{"formula": "a shorted capacitor of wurtzite Al0.67Sc0.33N (0001) between C-ended TiC(111) electrodes", "case": "8 cation planes thick, ordered alloy with zigzag chains of the rarer cation, rock-salt TiC strained to fit the film, single domain", "xc": "TASK on r2SCAN+rVV10 geometries", "remark": "the same calculation in HSE06 missed its lab check; the electrode is strained by up to 7.1%; an electrode reconstructed; an interface reacted; a band edge is near the Fermi level in r2SCAN+rVV10, so carriers may spill into the film", "electron barrier height for polarization directed away from the interface [eV]": 3.44, "n-type Schottky barrier with polarisation pointing towards the interface [eV]": 1.75, "φBp at the interface where P points from the electrode into the film [eV]": 0.10, "φBp at the interface where P points from the film into the electrode [eV]": 1.79}
{"formula": "orthorhombic (Pca2_1) Hf₀.₅Zr₀.₅O₂(111) ferroelectric capacitor with Ru(0001) electrodes at zero bias", "case": "6 cation planes thick, ordered alloy, hcp Ru strained to fit the film, abrupt single-domain model, polarization counted from cubic fluorite, with W in place of all the outermost cations and 1 O added for each outermost cation at its top interface, polarized away from the top interface", "xc": "spin-polarized r2SCAN+rVV10 on geometries relaxed without spin", "remark": "the same calculation in HSE06 missed its lab check; the film became distorted at an interface", "electron barrier height for polarization directed away from the interface [eV]": 1.71, "n-type Schottky barrier with polarisation pointing towards the interface [eV]": 1.99, "φBp at the interface where P points from the electrode into the film [eV]": 2.82, "φBp at the interface where P points from the film into the electrode [eV]": 2.54}
{"formula": "short-circuited Ir(111)/wurtzite ZnO(0001)/Ir(111) capacitor", "case": "thickness = 8 cation planes, misfit strain applied to the fcc Ir electrodes, abrupt interfaces and a single domain assumed", "xc": "LDA on r2SCAN+rVV10 geometries", "remark": "the same calculation in HSE06 missed its lab check; carriers spilled into the film in r2SCAN+rVV10, so barriers and fields reflect a pinned band edge, not the interface", "electron barrier height for polarization directed away from the interface [eV]": -0.66, "n-type Schottky barrier with polarisation pointing towards the interface [eV]": 0.15, "φBp at the interface where P points from the electrode into the film [eV]": 1.41, "φBp at the interface where P points from the film into the electrode [eV]": 0.60}
{"formula": "(0001)-oriented wurtzite AlN between short-circuited (001)-oriented VN electrodes", "case": "8 cation layers, mismatch taken up by straining the rock-salt VN, abrupt interfaces, no domain walls", "xc": "LDA on r2SCAN+rVV10 geometries", "remark": "the same calculation in HSE06 missed its lab check; the electrode is strained by up to 7.3%; an electrode reconstructed; sensitive to spin", "electron barrier height for polarization directed away from the interface [eV]": 1.78, "n-type Schottky barrier with polarisation pointing towards the interface [eV]": 1.90, "φBp at the interface where P points from the electrode into the film [eV]": 2.55, "φBp at the interface where P points from the film into the electrode [eV]": 2.43}
{"formula": "short-circuited HfN(111)/ZrO₂(001)/HfN(111) capacitor with a polar Pca2_1 film and Hf-terminated electrodes", "case": "NaCl-type HfN strained onto a film of 8 cation planes, sharp-interface monodomain model, polarization relative to the cubic CaF₂-type structure", "xc": "PBEsol with a finer k-mesh on r2SCAN+rVV10 geometries", "remark": "the same calculation in HSE06 missed its lab check; a band edge is near the Fermi level in r2SCAN+rVV10, so carriers may spill into the film", "electron barrier height for polarization directed away from the interface [eV]": 0.77, "n-type Schottky barrier with polarisation pointing towards the interface [eV]": 0.18, "φBp at the interface where P points from the electrode into the film [eV]": 3.08, "φBp at the interface where P points from the film into the electrode [eV]": 3.68}
{"formula": "orthorhombic (Pca2_1) HfO₂(001) ferroelectric capacitor with Al(111) electrodes at zero bias", "case": "thickness 8 cation planes, fcc-Al strained in plane to the ferroelectric, atomically sharp interfaces, monodomain, polarization with respect to the cubic fluorite phase", "xc": "r2SCAN+rVV10", "remark": "the same calculation in HSE06 missed its lab check; the electrode is strained by up to 7.3%", "electron barrier height for polarization directed away from the interface [eV]": 1.78, "n-type Schottky barrier with polarisation pointing towards the interface [eV]": 1.83, "φBp at the interface where P points from the electrode into the film [eV]": 3.17, "φBp at the interface where P points from the film into the electrode [eV]": 3.12}
{"formula": "KNbO₃(001) thin-film capacitor (polar tetragonal P4mm phase) with Ni-terminated NiAl(001) electrodes at zero bias (short circuit)", "case": "film: 17 cation layers, termination: KO, electrodes: NiAl (CsCl prototype) strained to the film, model: abrupt single-domain", "xc": "PBEsol on r2SCAN+rVV10 geometries", "remark": "the same calculation in HSE06 missed its lab check; a band edge is near the Fermi level in r2SCAN+rVV10, so carriers may spill into the film", "electron barrier height for polarization directed away from the interface [eV]": 0.70, "n-type Schottky barrier with polarisation pointing towards the interface [eV]": -0.04, "φBp at the interface where P points from the electrode into the film [eV]": 0.85, "φBp at the interface where P points from the film into the electrode [eV]": 1.58}
{"formula": "tetragonal-phase (P4mm) BaTiO₃(001) with RuO₂-terminated SrRuO₃(001) top and bottom contacts shorted together", "case": "17 cation layers, BaO-terminated, -3% biaxial strain, cubic perovskite SrRuO₃ strained to match the film, abrupt interfaces, single domain", "xc": "LDA on r2SCAN+rVV10 geometries", "remark": "the same calculation in HSE06 missed its lab check; sensitive to the k-mesh; sensitive to spin; carriers spilled into the film in r2SCAN+rVV10, so barriers and fields reflect a pinned band edge, not the interface", "electron barrier height for polarization directed away from the interface [eV]": 0.91, "n-type Schottky barrier with polarisation pointing towards the interface [eV]": -0.31, "φBp at the interface where P points from the electrode into the film [eV]": 0.90, "φBp at the interface where P points from the film into the electrode [eV]": 2.12}
{"formula": "short-circuited Al(111)/wurtzite Al₀.₆₇Sc₀.₃₃N(0001)/Al(111) capacitor", "case": "8 cation planes thick, ordered alloy with zigzag chains of the rarer cation, fcc Al strained to fit the film, abrupt single-domain model, with 1/3 N removed and 1/3 O added for each outermost cation at its top interface, polarized away from the top interface", "xc": "r2SCAN+rVV10", "remark": "the same calculation in HSE06 missed its lab check", "electron barrier height for polarization directed away from the interface [eV]": 0.86, "n-type Schottky barrier with polarisation pointing towards the interface [eV]": 1.12, "φBp at the interface where P points from the electrode into the film [eV]": 2.47, "φBp at the interface where P points from the film into the electrode [eV]": 2.21}
{"formula": "shorted PbTiO₃-based FeCAP (P4mm phase, (001) orientation) with Al(001) electrodes", "case": "17 cation planes thick, ending in TiO2, fcc Al strained to fit the film, abrupt single-domain model", "xc": "TASK on r2SCAN+rVV10 geometries", "remark": "the same calculation in HSE06 missed its lab check; sensitive to the k-mesh; carriers spilled into the film in r2SCAN+rVV10, so barriers and fields reflect a pinned band edge, not the interface", "electron barrier height for polarization directed away from the interface [eV]": -0.07, "n-type Schottky barrier with polarisation pointing towards the interface [eV]": -0.21, "φBp at the interface where P points from the electrode into the film [eV]": 2.56, "φBp at the interface where P points from the film into the electrode [eV]": 2.70}
{"formula": "short-circuited TaN(111)/Hf₀.₅Zr₀.₅O₂(001)/TaN(111) capacitor with a polar Pca2_1 film and Ta-terminated electrodes", "case": "6 cation monolayers, chemically ordered, rocksalt TaN epitaxially strained to the ferroelectric, atomically sharp interfaces, monodomain, P referenced to the Fm-3m fluorite phase", "xc": "spin-polarized r2SCAN+rVV10 on geometries relaxed without spin", "remark": "the same calculation in HSE06 missed its lab check; the film is so thin that its interfaces distort its middle; an electrode reconstructed", "electron barrier height for polarization directed away from the interface [eV]": 1.09, "n-type Schottky barrier with polarisation pointing towards the interface [eV]": 1.65, "φBp at the interface where P points from the electrode into the film [eV]": 3.58, "φBp at the interface where P points from the film into the electrode [eV]": 3.02}
{"formula": "FE HfO₂(111) (Pca2_1) between Si-terminated NiSi₂(111) plates with no voltage across them", "case": "6-cation-layer film, CaF2-type NiSi₂ electrodes strained to the film's lattice, monodomain, sharp interfaces, polarization referenced to the cubic fluorite phase", "xc": "HSE06 band edges on the r2SCAN+rVV10 line-up", "remark": "this method missed its lab check; the electrode is strained by up to 6.5%", "electron barrier height for polarization directed away from the interface [eV]": 1.69, "n-type Schottky barrier with polarisation pointing towards the interface [eV]": 2.17, "φBp at the interface where P points from the electrode into the film [eV]": 4.47, "φBp at the interface where P points from the film into the electrode [eV]": 3.99}
{"formula": "a shorted capacitor of polar (Pca21) Hf0.5Zr0.5O2 (001) between Ti-ended TiN(111) electrodes", "case": "8 cation planes thick, ordered alloy, rock-salt TiN strained to fit the film, abrupt single-domain model, polarization counted from cubic fluorite, with 1/2 O added for each outermost cation at its top interface, polarized away from the top interface", "xc": "LDA on r2SCAN+rVV10 geometries", "remark": "the same calculation in HSE06 missed its lab check; the film became distorted at an interface", "electron barrier height for polarization directed away from the interface [eV]": 0.55, "n-type Schottky barrier with polarisation pointing towards the interface [eV]": 0.44, "φBp at the interface where P points from the electrode into the film [eV]": 3.42, "φBp at the interface where P points from the film into the electrode [eV]": 3.53}
{"formula": "short-circuited Pt(111)/wurtzite Al₀.₆₇Sc₀.₃₃N(0001)/Pt(111) capacitor", "case": "8 cation planes thick, ordered alloy with zigzag chains of the rarer cation, fcc Pt strained to fit the film, single domain, with 1 N added for each outermost cation at its top interface, polarized away from the top interface", "xc": "r2SCAN+rVV10", "remark": "the same calculation in HSE06 missed its lab check; an interface reacted", "electron barrier height for polarization directed away from the interface [eV]": 2.25, "n-type Schottky barrier with polarisation pointing towards the interface [eV]": 2.12, "φBp at the interface where P points from the electrode into the film [eV]": 1.02, "φBp at the interface where P points from the film into the electrode [eV]": 1.15}
{"formula": "a shorted capacitor of tetragonal (P4mm) PbTiO3 (001) between RuO2-ended SrRuO3(001) electrodes", "case": "17 cation planes thick, ending in PbO, cubic perovskite SrRuO3 strained to fit the film, abrupt single-domain model, with Sr in place of all the outermost cations at its top interface, polarized toward the top interface", "xc": "HSE06 band edges on the r2SCAN+rVV10 line-up", "remark": "this method missed its lab check; carriers spilled into the film in r2SCAN+rVV10, so barriers and fields reflect a pinned band edge, not the interface", "electron barrier height for polarization directed away from the interface [eV]": 1.66, "n-type Schottky barrier with polarisation pointing towards the interface [eV]": 0.18, "φBp at the interface where P points from the electrode into the film [eV]": 1.18, "φBp at the interface where P points from the film into the electrode [eV]": 2.66}
{"formula": "short-circuited Pt(111)/wurtzite Al₀.₈₆Sc₀.₁₄N(0001)/Pt(111) capacitor", "case": "8 cation layers thick, ordered alloy with minority cations in zigzag chains, fcc Pt strained to match the film, abrupt interfaces, single domain", "xc": "TASK on r2SCAN+rVV10 geometries", "remark": "the same calculation in HSE06 missed its lab check", "electron barrier height for polarization directed away from the interface [eV]": 2.90, "n-type Schottky barrier with polarisation pointing towards the interface [eV]": 3.15, "φBp at the interface where P points from the electrode into the film [eV]": 1.69, "φBp at the interface where P points from the film into the electrode [eV]": 1.44}
{"formula": "(0001)-oriented wurtzite Al₀.₇₅Sc₀.₂₅N between short-circuited zirconium-terminated ZrN(111) electrodes", "case": "8 cation layers thick, ordered alloy with minority cations in zigzag chains, rock-salt ZrN strained to match the film, abrupt interfaces, single domain", "xc": "HSE06 band edges on the r2SCAN+rVV10 line-up", "remark": "this method missed its lab check; a band edge is near the Fermi level in r2SCAN+rVV10, so carriers may spill into the film", "electron barrier height for polarization directed away from the interface [eV]": 0.59, "n-type Schottky barrier with polarisation pointing towards the interface [eV]": 1.80, "φBp at the interface where P points from the electrode into the film [eV]": 4.57, "φBp at the interface where P points from the film into the electrode [eV]": 3.36}
{"formula": "orthorhombic (Pca2_1) Hf₀.₅Zr₀.₅O₂(001) ferroelectric capacitor with Pt(111) electrodes at zero bias", "case": "8 cation layers, ordered cation arrangement, fcc platinum pseudomorphic to the film, single ferroelectric domain, abrupt junctions, P relative to centrosymmetric cubic fluorite", "xc": "TASK on r2SCAN+rVV10 geometries", "remark": "the same calculation in HSE06 missed its lab check; the electrode is strained by up to 5.7%; an electrode reconstructed", "electron barrier height for polarization directed away from the interface [eV]": 3.26, "n-type Schottky barrier with polarisation pointing towards the interface [eV]": 3.40, "φBp at the interface where P points from the electrode into the film [eV]": 2.07, "φBp at the interface where P points from the film into the electrode [eV]": 1.93}
{"formula": "shorted BaTiO₃-based FeCAP (P4mm phase, (001) orientation) with Fe(001) electrodes", "case": "single-domain BaO-terminated slab, 17 cation layers thick, bcc Fe constrained to the slab's in-plane lattice, abrupt contacts", "xc": "PBEsol with a finer k-mesh on r2SCAN+rVV10 geometries", "remark": "the same calculation in HSE06 missed its lab check; sensitive to the k-mesh; carriers spilled into the film in r2SCAN+rVV10, so barriers and fields reflect a pinned band edge, not the interface", "electron barrier height for polarization directed away from the interface [eV]": -0.15, "n-type Schottky barrier with polarisation pointing towards the interface [eV]": -0.22, "φBp at the interface where P points from the electrode into the film [eV]": 1.95, "φBp at the interface where P points from the film into the electrode [eV]": 2.03}
{"formula": "(0001)-oriented wurtzite GaN between short-circuited silicon-terminated CoSi₂(111) electrodes", "case": "abrupt single-domain model, 8 cation planes across the film, CoSi₂ (Fm-3m fluorite) lattice-matched to the film by strain", "xc": "PBEsol on r2SCAN+rVV10 geometries", "remark": "the same calculation in HSE06 missed its lab check; an electrode reconstructed; a band edge is near the Fermi level in r2SCAN+rVV10, so carriers may spill into the film; in GaN, electron barriers came out too high and hole barriers too low", "electron barrier height for polarization directed away from the interface [eV]": 0.03, "n-type Schottky barrier with polarisation pointing towards the interface [eV]": 0.84, "φBp at the interface where P points from the electrode into the film [eV]": 1.86, "φBp at the interface where P points from the film into the electrode [eV]": 1.04}
{"formula": "short-circuited MoN(0001)/Hf₀.₅Zr₀.₅O₂(001)/MoN(0001) capacitor with a polar Pca2_1 film and Mo-terminated electrodes", "case": "8-cation-plane slab with ordered cations, MoN in the NiAs structure epitaxially strained to the slab, atomically abrupt contacts, no domain walls, zero of polarization at cubic fluorite", "xc": "spin-polarized r2SCAN+rVV10 on geometries relaxed without spin", "remark": "the same calculation in HSE06 missed its lab check; the electrode is strained by up to 8.1%", "electron barrier height for polarization directed away from the interface [eV]": 1.36, "n-type Schottky barrier with polarisation pointing towards the interface [eV]": 2.03, "φBp at the interface where P points from the electrode into the film [eV]": 3.26, "φBp at the interface where P points from the film into the electrode [eV]": 2.59}
{"formula": "FE Hf₀.₅Zr₀.₅O₂(001) (Pca2_1) between Si-terminated CoSi₂(001) plates with no voltage across them", "case": "8 cation planes thick, ordered alloy, fluorite-type CoSi2 strained to fit the film, abrupt single-domain model, polarization counted from cubic fluorite, with 1 O removed for each outermost cation at its top interface, polarized toward the top interface", "xc": "r2SCAN+rVV10", "remark": "the same calculation in HSE06 missed its lab check; the electrode is strained by up to 5.1%", "electron barrier height for polarization directed away from the interface [eV]": 1.31, "n-type Schottky barrier with polarisation pointing towards the interface [eV]": 0.40, "φBp at the interface where P points from the electrode into the film [eV]": 3.25, "φBp at the interface where P points from the film into the electrode [eV]": 4.16}
{"formula": "orthorhombic (Pca2_1) HfO₂(001) ferroelectric capacitor with Nb(110) electrodes at zero bias", "case": "8 cation monolayers, bcc niobium epitaxially strained to the film, atomically sharp interfaces, single domain, P measured from cubic fluorite", "xc": "PBEsol on r2SCAN+rVV10 geometries", "remark": "the same calculation in HSE06 missed its lab check", "electron barrier height for polarization directed away from the interface [eV]": 1.28, "n-type Schottky barrier with polarisation pointing towards the interface [eV]": 1.50, "φBp at the interface where P points from the electrode into the film [eV]": 3.13, "φBp at the interface where P points from the film into the electrode [eV]": 2.91}
{"formula": "short-circuited capacitor of tetragonal P4mm PbTiO₃(001) with TiN(001) electrodes", "case": "17 cation planes thick, ending in TiO2, rock-salt TiN strained to fit the film, abrupt single-domain model", "xc": "HSE06 band edges on the r2SCAN+rVV10 line-up", "remark": "this method missed its lab check; the electrode is strained by up to 8.1%; sensitive to the k-mesh; carriers spilled into the film in r2SCAN+rVV10, so barriers and fields reflect a pinned band edge, not the interface", "electron barrier height for polarization directed away from the interface [eV]": 0.45, "n-type Schottky barrier with polarisation pointing towards the interface [eV]": 0.06, "φBp at the interface where P points from the electrode into the film [eV]": 2.39, "φBp at the interface where P points from the film into the electrode [eV]": 2.78}